Simulation summary

Co5Fe4S8 [F-43m]
functional: PBE
density ρ: 5.39 g/cm3
formation energy ΔE_cp relative to the most competing phases: 56 meV atom⁻¹
cohesion energy: 4.50 eV/atom
electronic density of states at the Fermi level N(E_F): 0.65 per eV per atom

LiCoF4 [#14]
functional: r2SCAN
calculated smallest valence-to-conduction band separation at the same k-point: 1.37 eV

SrNiH3 [Pm-3m]
functional: the RPA on formation and cohesion (on PBE's orbitals)
formation energy E_f at the RPA level: -0.36 eV/atom
E_coh (RPA): 2.87 eV/atom

Na2WO4 (sodium tungstate) [#70]
functional: r2SCAN
G: 13 GPa
elastic modulus: 35 GPa

VPS3 [P-31m], orbitals: P S V
functional: r2SCAN+rVV10
calculated ΔE (lowest direct gap − fundamental gap, free-standing 1L): 0.24 eV
monolayer ionization potential: 5.44 eV
vacuum level offset ΔE_vac between the two sides of an isolated layer: 0.00 eV
calculated bulk-to-monolayer band-gap widening: 0.37 eV
total magnetic moment per area of an isolated single layer: 0 μB per nm²

Ni2GaOF5 [#31]
functional: HSE06
mean AM spin splitting at the HSE06 level: 0.000 eV

MnFeSe2 [#115]
functional: r2SCAN
density ρ: 4.45 g/cm3
cohesion energy: 3.66 eV/atom

KMn4AsS3 [#38], transition: Néel
functional: r2SCAN linear response, mean field
mean-field Néel temperature T_N from linear-response theory: 1449 K

Cs2HfBi2 [Ibam]
functional: r2SCAN+rVV10
average volume per atom: 47.7 Å³ per atom

Na2SiSe3 [#12]
functional: r2SCAN
formation energy per atom: -0.99 eV/atom

Ta2MoReSe2 [#99]
functional: PBE
formation energy per atom: -0.27 eV/atom

Cs2TlLuF6 [#225]
functional: HSE06
calculated band gap: 5.92 eV

AcCrAsF [P4/nmm]
functional: r2SCAN
largest site-resolved magnetic moment: 3.54 μB
saturation magnetisation μ_0M_s: 0.00 T
magnitude of the spin polarisation P at the Fermi energy: 0.0 %
energetic preference for ferromagnetism over the lowest-lying alternative ordering: -621 meV per magnetic atom

CsZrVF7 [Cmcm]
functional: r2SCAN+U
formation energy per atom: -3.58 eV/atom

TiVO3 [#161]
functional: r2SCAN
average volume per atom: 10.2 Å³ per atom

(H5O2)(Cl2)Cl [#10]
functional: r2SCAN+D4
average volume per atom: 14.8 Å³ per atom

Ni4MnO5 [#166]
functional: HSE06
largest site-resolved magnetic moment: 4.19 μB
saturation magnetisation μ_0M_s: 0.00 T
energetic preference for ferromagnetism over the lowest-lying alternative ordering: -102 meV per magnetic atom

Na2MoF6 [#12]
functional: r2SCAN+U
formation energy per atom: -2.89 eV/atom

zeta-phase Ta4C3
functional: r2SCAN
G: 189 GPa
elastic modulus: 470 GPa

Li3VO4 [Pmn21]
functional: r2SCAN
density ρ: 2.69 g/cm3
formation energy ΔE_cp relative to the most competing phases: -154 meV atom⁻¹
cohesion energy: 5.15 eV/atom

Hf3Ta2N4 [#194]
functional: r2SCAN
formation energy per atom: -1.56 eV/atom

Sr3LaMnCrO8 [Amm2]
functional: r2SCAN+U
net magnetization: 0.00 μB/atom

Ni4AlB4 [Immm]
functional: PBE
formation energy per atom: -0.23 eV/atom

RbTaF6 [P63/mmc]
functional: r2SCAN
average volume per atom: 26.1 Å³ per atom